Pb3Si3N8 (C2), S substituting for N (site 1 of 4), 6.25% S | DFT-PBEsol (remark: doubtful) | mean density of states in a window of roughly ±0.4 eV centred on E_F 0.122 states/eV per atom
HfTiN (Cmmm, #65), oxygen substitutional on nitrogen (next to 4 Hf and 2 Ti), sublattice concentration 1/8 | DFT-PBE | mean density of states in a window of roughly ±0.4 eV centred on E_F 0.485 states/eV per atom